| crystal | symmetry | case | method | remark | result |
|---|---|---|---|---|---|
| amorphous In-Ga-Zn-O (In:Ga:Zn = 1:1:4) | - | O atom (bonded to 1 In, 1 Ga and 1 Zn; 2.81 Å from the defect) at an O vacancy holding one H (charge -1; as H on metal; the missing O was bonded to 1 Ga and 2 Zn; nearest metals Zn at 1.4 Å, Ga at 1.8 Å, Zn at 2.0 Å, Zn at 3.4 Å and In at 3.6 Å) | DFT-r2SCAN | such values missed their lab check; a learned potential made the glass; it may ionize in a larger cell; metals trap two of the electrons, and in HSE06 such forms are almost never as stable as charge +1 | nuclear quadrupole coupling constant C_Q of ¹⁷O 5.22 MHz; quadrupolar asymmetry parameter η<sub>Q</sub> 0.54 |
| cubic rhodium aluminide | Pm-3m | one Ar atom captured by the Al monovacancy | PBEsol on rescaled r²SCAN geometries | not checked against measurements; the small cell strains the interstitial, raising its energy | log₁₀(N<sub>vac</sub>/N<sub>host</sub>) for a trapped Ar fraction of 0.5 at T = 100 °C -93.5; log₁₀(N<sub>vac</sub>/N<sub>host</sub>) for a trapped Ar fraction of 0.5 at T = 400 °C -51.6; log₁₀(N<sub>vac</sub>/N<sub>host</sub>) for a trapped Ar fraction of 0.5 at T = 800 °C -32.2 |
| amorphous In-Ga-Zn oxide (In:Ga:Zn = 10:1:1) | - | O atom (bonded to 1 In and 2 Ga at 1.82 to 2.10 Å), defect-free, quenched sample 6 | LAK on r²SCAN geometries | such values missed their lab check; a learned potential made the glass | nuclear quadrupole coupling constant C_Q of ¹⁷O 6.12 MHz |
| monoclinic zirconium oxide | - | complex formed by a Nb substitutional on Zr and a Cl substitutional on O, charge 0, spin 1, on the O site with 3 Zr at a mean 2.09 Å, about C1 symmetry, nucleus: Cl with 1 Nb at 2.36 Å, 2 Zr at 2.44 to 2.62 Å and 3 O at 2.65 to 2.71 Å, part of the defect, 2.36 Å from the atom with the most spin | DFT-HSE06 | the isotropic part lacks core polarization; in a test radical the isotropic part was over 25% off the all-electron value | Fermi contact term for ³⁵Cl -2.69 MHz; anisotropic HFCC b for ³⁵Cl (A∥ = a<sub>iso</sub> + 2b) -1.08 MHz |
| Ge(100)-(2×1) with 0.5 ML OH and 0.5 ML H (one of each on every dimer, OH all on one side of the row) | - | band of the O-H stretch of weakly hydrogen-bonded OH bonded to Ge (2 modes per cell) at the reacting site after the step O-H* + SiMe3(NMe2) → O-SiMe3* + HNMe2, 1.3 nm² cell | r²SCAN+rVV10 | the product may have lower forms | harmonic wavenumber ν̃ probed by a surface-normal electric field 3675 cm^-1; harmonic frequency for in-plane polarization 3669 cm^-1 |
| magnesium at the Σ11 (113)[1-10] symmetric tilt boundary of body-centered cubic Mo | - | one solute atom per 0.99 nm² | DFT-r2SCAN | only its sign was checked against measurements | change in Griffith work of interfacial separation per solute atom (Rice-Wang, negative if embrittling), solute at the energetically preferred site on either fracture surface -0.79 eV; change in the Griffith work of interfacial separation due to the solute (most stable site on either fracture surface) -0.13 J/m² |
| a-InZnO (In:Zn = 5:1) | - | In atom (neighbours O at 2.10, 2.15, 2.20 and 2.20 Å; H at 1.82 Å; nearest metal Zn at 3.28 Å; 1.82 Å from the defect) at an O vacancy holding two H (charge 0; as two H on metals; the missing O was bonded to 3 In; nearest metals In at 1.8 Å, In at 2.3 Å, In at 2.4 Å, In at 3.1 Å and In at 3.3 Å) | HSE06 ΔSCF on r²SCAN geometries | not checked against measurements; a learned potential made the glass | In 3d BE shift vs. mean In BE of the defect-free film 0.40 eV |
| amorphous In-Ga oxide (In:Ga = 1:2) | - | O atom (neighbours Ga at 1.86 Å (which has 4 O), In at 2.09 Å (5 O), In at 2.18 Å (4 O); 2.62 Å from the defect) at an O vacancy holding one H (charge -1; as H on metal; the missing O was bonded to 2 In and 1 Ga; nearest metals In at 1.6 Å, Ga at 1.8 Å, In at 2.5 Å, Ga at 3.1 Å and Ga at 3.3 Å) | LAK ΔSCF on r²SCAN geometries | not checked against measurements; a learned potential made the glass; metals trap two of the electrons, and in HSE06 such forms are almost never as stable as charge +1; without the cell's charged background, about 0.2 eV higher per unit of positive charge | O 1s BE shift vs. mean O BE of the defect-free film -0.79 eV |
| O on C's site with added H near the interface of SiO2 on the polar faces of 4H-SiC | - | 4.2 Å into the 4H-SiC from interface 1, the Si face, (0001), of 4H-SiC against SiO2 | TASK | one site in one model; one charge is only metastable; the same calculation in HSE06 missed its lab check | Fermi level above the 4H-SiC VBM at which charge states +3 and +1 have equal formation energy -0.10 eV; Fermi level above the 4H-SiC VBM at which charge states +2 and +1 have equal formation energy -1.35 eV |
| a shorted capacitor of wurtzite Zn0.67Mg0.33O (0001) between Al-ended IrAl(001) electrodes | - | 8 cation planes thick, ordered alloy with zigzag chains of the rarer cation, CsCl-type IrAl strained to fit the film, single domain | r²SCAN+rVV10 | not checked against measurements | principal strain ε<sub>min</sub> of the electrode constrained to the film lattice (negative if compressive) -6.2 %; maximum principal strain of the electrode matched to the film (tensile positive) -2.5 % |
| NH<sub>3</sub>-assisted reaction of H2O with Si(SiH<sub>3</sub>)<sub>2</sub>(OH)-H (Si cluster model) that breaks the Si–H bond in aqueous solution | - | 3 further explicit waters, etchant at 1 mol/L, associative path | B3LYP-D4/C-PCM | this method missed its lab check; rough, as its top isn't a saddle | Gibbs free energy rise ΔG (25 °C, between the two barrier-defining points of ωB97M-V) 83.9 kJ/mol |
| wurtzite aluminum nitride | - | complex formed by a Zn substitutional on Al and a Hf substitutional on Al, charge -1, spin 1/2, about Cs symmetry, nucleus: Al with 4 N at 1.87 to 1.91 Å, 3.26 Å from the atom with the most spin | PBEsol on HSE06 geometries | the isotropic part lacks core polarization | a<sub>iso</sub>(²⁷Al) 44.0 MHz; b(²⁷Al) = (A<sub>∥</sub> − A<sub>iso</sub>)/2 1.54 MHz |
| bilayer of boron phosphide on MoSSe (S-Mo-Se from the bottom) in AbA Bc stacking | - | sites lettered from the bottom, anions in capitals, strained to a common lattice | rev-vdW-DF2 | not checked against measurements | VB edge position relative to E<sub>vac</sub> on the upper side -5.360 eV; CBM energy referenced to the top-surface vacuum level -4.455 eV |
| noncrystalline SiO<sub>2</sub> surface with 4.1 OH per 100 Å² | - | etch step (*O)2SiF2 + HF(g) + iPrOH(g) → (*O)SiF3 + *OH + CH3(CH(CH3)(OH))(g) (HF breaking the Si-O back bond, with iPrOH as the proton's relay; once the site has reacted with 1 HF), at the Si that starts bonded to F at 1.57, F at 1.58, O at 1.60 and O at 1.61 Å, whose 1.61 Å bond breaks, 1.45 nm² cell | transition-state theory on rev-vdW-DF2//r²SCAN+rVV10 | r2SCAN+rVV10 missed its lab check on barriers; one patch of a glass that a learned potential made; one site of one small amorphous model; the products lie above the transition state; the surface is metastable, as it has a lower form | log10 of the rate constant in s⁻¹ for passage from the adsorbed state through the TS at 25 °C 2.4; log10 of the rate constant in s⁻¹ for passage from the adsorbed state through the TS at 250 °C 6.9; log10 of the rate constant in s⁻¹ for passage from the adsorbed state through the TS at 600 °C 9.3 |
| oxidation of the Si–Si bond in the silicon cluster model SiH<sub>2</sub>(SiH<sub>3</sub>)-SiH<sub>3</sub> by HO<sub>2</sub>⁻ in aqueous solution | - | 1 further explicit water, etchant at 1 mol/L, multistep oxidation | DLPNO-CCSD(T)/CBS//B3LYP-D4 plus ωB97M-V/SMD solvation | this method missed its lab check; with so few waters the separated reactants lie too high, so the etchant seems too reactive | ΔG of the reactant complex vs. separated reactants (25 °C) 28.6 kJ/mol; ΔG‡(TS1) vs. separated reactants (Si–O formation, 25 °C) 31.6 kJ/mol; Gibbs free energy of the intermediate (bond intact) relative to the separated reactants at 25 °C 11.9 kJ/mol; ΔG(TS2) vs. separated reactants (Si–O forming, Si–Si and O–O breaking, 25 °C) 27.4 kJ/mol; ΔG<sub>PC</sub> relative to isolated reactants (T = 25 °C) -504.3 kJ/mol |
| θ-aluminium oxide | - | N substitutional on O, on the O site with 4 Al neighbours at a mean 1.93 Å, net spin 1 μB at charge 0 and 0 μB at charge -1, in a metastable form at charge 0 | DD-r²SCAN | such barriers missed their lab check, and real ones can be far lower | classical activation energy for electron capture at charge 0, from the CC diagram 2.02 eV; electron capture barrier from Marcus theory (initial charge state 0) 1.94 eV; hole capture barrier from Marcus theory (initial charge state -1) 0.28 eV |
| the gas-phase protolysis Hf(CH3O)3F + HF → Hf(CH3O)2F2 + CH3OH | - | - | PW6B95-D3(BJ)//ωB97X-D3(BJ) | the same calculation in ωB97M-V missed its lab check on transition metals' reaction enthalpies | H(products) − H(reactants) at 298 K -42.3 kJ/mol |
| clean InSb(110) | - | reaction PH3(g) → PH2* + H* (dissociative adsorption; PH2 goes to the In atom and H to the Sb atom) at two bonded surface atoms (bare In and bare Sb), 1.80 nm² cell | r²SCAN+rVV10 | not checked against measurements | adsorption energy before reaction (negative if bound) -0.66 eV; reaction energy ΔE, separated reactants → product -0.22 eV |
| β-Si<sub>3</sub>N<sub>4</sub>(0001) terminated with 6.0 NH<sub>2</sub> and 6.0 NH groups per nm² | - | reaction N-H* + AlH3(NMe3) → N-AlH2(NMe3)* + H2 (first ligand exchange), 1.50 nm² cell | RPBE//r²SCAN+rVV10 | not checked against measurements | reactant adsorption energy (negative if bound) -0.12 eV; energy of reaction ΔE<sub>r</sub> (reactants and products both separated) -0.26 eV; energy of reaction with all products still adsorbed, relative to the isolated reactants -0.25 eV; E<sub>des</sub> of the gas-phase product -0.01 eV |
| cubic trimolybdenum silicide | Pm-3n | P in an interstitial position, under 1 bar each of PH3 and H2, if no compound forms | PBEsol on rescaled r²SCAN geometries | not checked against measurements | base-10 logarithm of the solid solubility of phosphorus at 100 °C in atoms per matrix atom -67.6; base-10 logarithm of the solid solubility of phosphorus at 400 °C in atoms per matrix atom -36.8; base-10 logarithm of the solid solubility of phosphorus at 800 °C in atoms per matrix atom -22.4 |
| B1 magnesia | - | complex formed by a vacant Mg site and a Na substitutional on Mg, charge +1, spin 2, about C2v symmetry, nucleus: O with 5 Mg at 2.12 to 2.23 Å, 2.91 Å from the atom with the most spin, mean of 2 alike | r²SCAN on HSE06 geometries | - | C<sub>Q</sub>(¹⁷O) -10.6 MHz; ∫(ρ↑ − ρ↓) dV over the atom's Voronoi cell 0.607 electrons |
| rutile-structured TiO<sub>2</sub> with P-for-Ti substitutions and Ti vacancies (4 and 1, respectively, per 16 f.u.) | - | lowest arrangement found, stress-free, space group P1, the ideal rutile cell's axes a ≤ b, single domain at 0 K and fixed strain | r²SCAN+rVV10 with PBEsol's Born charges and ε∞ | this method missed its lab check; the rutile cell can't hold a distortion that may lower it; the cell is polar, so this may be a frozen ferroelectric's response; undoped rutile TiO2 comes out much too soft | avg. static dielectric constant κ 35.0; total (electronic + ionic) dielectric constant along a 32.0; static κ along the b axis 35.0; total (ionic + electronic) dielectric constant in the c direction 37.9 |
| polar orthorhombic Hf<sub>0.5</sub>Zr<sub>0.5</sub>O<sub>2</sub> (space group Pca2₁) | - | (101) film at -3% biaxial strain, one quasi-random Hf16Zr16O64 cell, uniform polarization reversal through the tetragonal structure | r²SCAN+rVV10 | - | V/N<sub>cation</sub> at the transition state 32.72 Å³; computed E<sub>gap</sub> (at the transition state) 4.85 eV |
| perovskite SrTiO3 with 2 Bi for Sr and 2 Sc for Ti in 8 formula units | - | one quasi-random cell, stress-free, space group Cc, pseudocubic axes a ≤ b ≤ c | DFT (LDA) | not checked against measurements; the cell is polar, so this may be a frozen ferroelectric's response; omits the quantum motion that keeps real SrTiO3 non-polar; includes local shifts around the defects | polarization P from ionic displacements and formal charges 29.0 μC/cm2 |
| third transition state in the aqueous oxidation of the Si-P bond of Si(OH)3-PH2 (a cluster model of phosphorus-doped silicon) by HO2⁻ | - | 3 further explicit waters, etchant at 1 mol/L, multistep oxidation; at this point: P-O forms and O-O breaks | B3LYP-D4/C-PCM | - | internuclear distance of the scissile Si–P bond to the leaving group 5.057 angstrom; abs(ν<sub>imag</sub>) 500 cm^-1 |
| substitutional beryllium on an titanium site in a-TiB<sub>2</sub> | - | mean over sites | PBEsol on r²SCAN geometries | not checked against measurements; a learned potential made the glass | site-substitution energy against elemental bulk Be and Ti 2.47 eV |
| reaction WH2Cp2* + H* → WH2(Cp)* + CpH* on W(110) | - | - | harmonic transition-state theory on r²SCAN+rVV10//rev-vdW-DF2 | the same calculation in rev-vdW-DF2 missed its lab check on barriers; the saddle is only one stage's, and another may be higher; the barrier may be far too high, as the path may not begin at the reactant's lowest pose; DFT didn't follow the whole path | log₁₀(k_−1/s⁻¹), reverse step, per site with θ = 1 for each reacting adsorbate, T = 300 °C 1.5 |
| gaseous IBr | - | name: iodine monobromide | binary-encounter-Bethe (BEB) theory on Hartree-Fock orbitals with an ωB97M-V threshold | this method missed its lab check | total electron ionization (EI) cross-section maximum 9.35 Å² |
| orthorhombic disilicon dinitride oxide | Cmc2<sub>1</sub> | P substitutional on Si, net spin 0 μB at charge +1 and 1 μB at charge 0 | DFT-r2SCAN | one charge is never the lowest (negative U) | total mass-weighted distortion ΔQ (+1/0) 3.13 amu^½ Å; max. atomic displacement, +1/0 0.53 angstrom |
| step HCHO* → CH<sub>2</sub>* + O* on DMBD-precovered Ru(0001) (1.3 DMBD/nm²) | - | 1.59 nm² cell, dmbd: 2,3-dimethylbutadiene | rev-vdW-DF2 | not checked against measurements | reaction energy for separately adsorbed reactants and products -1.11 eV |
| amorphous In-Ga-Zn-O (In:Ga:Zn = 1:4:1) | - | metal atom (of those within 4 Å) whose 1s level changes most at interstitial H (charge +1) | HSE06 on r²SCAN geometries | such values missed their lab check; a learned potential made the glass; some sites include a lasting rearrangement of the glass | highest gallium-71 quadrupolar coupling magnitude C_Q across 24 sites where the atom is gallium 39.6 MHz; ⁷¹Ga NMR C_Q magnitude spread (1σ, 24 sites where that atom is Ga) 6.3 MHz; ⁷¹Ga mean absolute C_Q over 15 sites bonded to 4 O 19.4 MHz; ⁷¹Ga mean absolute C_Q over 9 sites bonded to 5 O 21.0 MHz |
| reaction AlH3(N(CH3)3)* → AlH3* + N(CH3)3* on Al/Ir-terminated IrAl(110) precovered with 2.9 CH2CHCH2 per nm² | - | 1.02 nm² cell | harmonic transition-state theory on RPBE//rev-vdW-DF2 | a bond is so stretched that an adsorbate may be little more than its pieces; the barrier may be far too high, as the path may not begin at the reactant's lowest pose; only an estimate, as no saddle converged; may be too fast, as any rise to the separated fragments isn't counted | log10 k<sub>fwd</sub> (s⁻¹) at 200 °C 12.7; log10 k<sub>fwd</sub> (s⁻¹) at 300 °C 12.9; log10 k<sub>fwd</sub> (s⁻¹) at 400 °C 13.0 |